First-principles data

[PBE+D3(BJ)] CdSnO2 in P4mm, No. 99, in the unit cell of SnMgO2: average nearest-neighbor distance ⟨dNN⟩ = 2.195 Å, avg. NN distance at the Cd site (4 neighbors) = 2.244 Å
[LDA] lithium metahafnate in C2/m, No. 12, +3% equibiaxial strain in (001), other strain components zero: average nearest-neighbor distance ⟨dNN⟩ = 2.010 Å, shortest O nearest-neighbour distance = 1.966 Å, d_max from O to its first coordination shell = 2.181 Å
[PBE] NbWCN in R3m, No. 160, in the unit cell of TaNbCN: average nearest-neighbor distance ⟨dNN⟩ = 2.167 Å, avg. NN distance at the W site (6 neighbors) = 2.235 Å
[r²SCAN+D3(BJ)] WMoSe2Te2 in P-6m2, +1% biaxial strain in the (0001) plane, other dimensions held: average nearest-neighbor distance ⟨dNN⟩ = 2.635 Å, shortest W nearest-neighbour distance = 2.708 Å, d_max from W to its first coordination shell = 2.708 Å
[r²SCAN+D3(BJ)] Ga2In6Te3Se5 in Pm, No. 6, +2% equibiaxial strain in (001), other strain components zero: average nearest-neighbor distance ⟨dNN⟩ = 2.654 Å, shortest Ga nearest-neighbour distance = 2.523 Å, d_max from Ga to its first coordination shell = 2.683 Å
[rVV10] ordered W0.5Mo0.5S2 in P-6m2, No. 187, in the unit cell of WMoSe4: average nearest-neighbor distance ⟨dNN⟩ = 2.476 Å, avg. NN distance at the S site (3 neighbors) = 2.476 Å
[PBEsol] diindium trisulfide in R-3c, No. 167, +3% equibiaxial strain in (11-20), other strain components zero: average nearest-neighbor distance ⟨dNN⟩ = 2.597 Å, shortest S nearest-neighbour distance = 2.589 Å, d_max from S to its first coordination shell = 2.757 Å
[PBEsol] CsCl-type RuAl, in the unit cell of TiRu: average nearest-neighbor distance ⟨dNN⟩ = 2.638 Å, avg. NN distance at the Al site (8 neighbors) = 2.638 Å
[PBEsol] ordered W0.5Mo0.5N in P3m1, No. 156, ε = +2.25% along [0001], all other strain components zero: average nearest-neighbor distance ⟨dNN⟩ = 2.017 Å, shortest N nearest-neighbour distance = 2.003 Å, d_max from N to its first coordination shell = 2.073 Å
[rev-vdW-DF2] ZrSiCSn in P3m1, No. 156, in the unit cell of PbSiCSn: average nearest-neighbor distance ⟨dNN⟩ = 2.411 Å, first-shell ⟨d⟩ at the Zr site = 3.184 Å
[r2SCAN] scheelite thorium orthogermanate, +1.5% equibiaxial strain in (001), other strain components zero: average nearest-neighbor distance ⟨dNN⟩ = 1.888 Å, shortest Ge nearest-neighbour distance = 1.782 Å, d_max from Ge to its first coordination shell = 1.782 Å
[PBE] MgSnO2, 2D sheet, ε = +3% along the shortest lattice translation, zero transverse strain: average nearest-neighbor distance ⟨dNN⟩ = 2.080 Å, height difference Δz between the highest and lowest atoms = 1.420 Å, shortest Sn nearest-neighbour distance = 2.268 Å, d_max from Sn to its first coordination shell = 2.282 Å
[PBE] FeGaO3 in R32, No. 155, +2.4% equibiaxial strain in (11-20), other strain components zero (remark: not the ground state): average nearest-neighbor distance ⟨dNN⟩ = 1.987 Å, shortest Ga nearest-neighbour distance = 1.970 Å, d_max from Ga to its first coordination shell = 2.174 Å
[PBE] germanium(II) sulfide, 2D sheet, biaxially strained in plane by -0.5%: average nearest-neighbor distance ⟨dNN⟩ = 2.425 Å, height difference Δz between the highest and lowest atoms = 2.567 Å, shortest S nearest-neighbour distance = 2.425 Å, d_max from S to its first coordination shell = 2.464 Å
[PBEsol] NbTaLiNaO6 in R3, No. 146, +1.5% equibiaxial strain in (0001), other strain components zero: average nearest-neighbor distance ⟨dNN⟩ = 1.979 Å, shortest Li nearest-neighbour distance = 2.169 Å, d_max from Li to its first coordination shell = 2.343 Å
[PBE] dilanthanum tricarbide in I-43d, No. 220, +1.6% equibiaxial strain in (001), other strain components zero: average nearest-neighbor distance ⟨dNN⟩ = 1.877 Å, shortest La nearest-neighbour distance = 2.702 Å, d_max from La to its first coordination shell = 3.049 Å
[PBEsol] WSSe, 2D sheet, biaxially strained in plane by -0.5%: average nearest-neighbor distance ⟨dNN⟩ = 2.436 Å, height difference Δz between the highest and lowest atoms = 3.400 Å, shortest W nearest-neighbour distance = 2.392 Å, d_max from W to its first coordination shell = 2.524 Å
[PBE] Ti2ZrHfO8 in Pm, No. 6, shear strain of +4.5% between the [100] and [010] directions: average nearest-neighbor distance ⟨dNN⟩ = 1.897 Å, shortest O nearest-neighbour distance = 1.799 Å, d_max from O to its first coordination shell = 2.188 Å
[PBEsol] TiSiC2 in P3m1, +3% biaxial strain in the (0001) plane, other dimensions held: average nearest-neighbor distance ⟨dNN⟩ = 1.962 Å, shortest C nearest-neighbour distance = 1.874 Å, d_max from C to its first coordination shell = 2.091 Å
[PBEsol] titanium(IV) oxide in Fm-3m, No. 225, in the unit cell of ZrO2: average nearest-neighbor distance ⟨dNN⟩ = 2.188 Å, avg. NN distance at the Ti site (8 neighbors) = 2.188 Å
[PBE] Mg3CuCl8, sheet, +0.8% biaxial strain in its plane: average nearest-neighbor distance ⟨dNN⟩ = 2.466 Å, height difference Δz between the highest and lowest atoms = 2.780 Å, shortest Mg nearest-neighbour distance = 2.493 Å, d_max from Mg to its first coordination shell = 2.561 Å
[r2SCAN] GaTe, sheet, -1% biaxial strain in its plane: average nearest-neighbor distance ⟨dNN⟩ = 2.547 Å, height difference Δz between the highest and lowest atoms = 4.983 Å, shortest Ga nearest-neighbour distance = 2.432 Å, d_max from Ga to its first coordination shell = 2.662 Å
[r2SCAN] V6SiAs in Pm-3, -1.5% uniaxial strain along [001], other dimensions held: average nearest-neighbor distance ⟨dNN⟩ = 2.369 Å, shortest Si nearest-neighbour distance = 2.588 Å, d_max from Si to its first coordination shell = 2.613 Å
[LDA] GeTiO4 in P21, No. 4, in the unit cell of GeSiO4: average nearest-neighbor distance ⟨dNN⟩ = 1.766 Å, avg. NN distance at the Ti site (4 neighbors) = 1.800 Å